Computed values

DFT (PBEsol) predicts that the gallium aluminum nitride GaAlN2 (R-3m) (uniaxial strain ε = -0.8% along [0001]) has an average transverse strain of 0.097 %.
DFT (PBEsol) predicts that In2AlN3 (P-3m1) (+2.4% uniaxial strain along [0001]) has an average transverse strain of -0.423 %.
DFT (PBEsol) predicts that As2BGa (R3m) (uniaxial strain ε = +3% along [0001]) has an average transverse strain of -0.576 %.
DFT (PBEsol) predicts that Ti2CGe MAX phase (P63/mmc) (-1.5% uniaxial strain along [0001]) has an average transverse strain of 0.409 %.
DFT (PBEsol) predicts that the gallium aluminum phosphide GaAl2P3 (I-4m2) (uniaxial strain ε = +1.6% along [001]) has an average transverse strain of -0.517 %.
DFT (r2SCAN) gives B2NAs (P-4m2) (-1.5% uniaxial strain along [110]) an average transverse strain of 0.291 %.
DFT (PBEsol) predicts that InGaN2 (R3m) (+1.2% uniaxial strain along [0001]) has an average transverse strain of -0.281 %.
DFT (PBEsol) gives wurtzite GaN (P63mc) (uniaxial strain ε = -1% along [0001]) (remark: doubtful) an average transverse strain of 0.203 %.
DFT (PBEsol) gives the scandium aluminum nitride Sc2AlN3 (I4/mmm) (uniaxial strain ε = +3% along [001]) an average transverse strain of -0.690 %.
DFT (PBEsol) predicts that wurtzite ZnO (P63mc) (+2% uniaxial strain along [0001]) has an average transverse strain of -0.656 %.
DFT (PBEsol) gives breithauptite (NiSb) (P63/mmc) (uniaxial strain ε = +3% along [0001]) an average transverse strain of -0.865 %.
DFT (PBEsol) predicts that AlBNP (P3m1) (+0.5% uniaxial strain along [11-20]) has an average transverse strain of -0.085 %.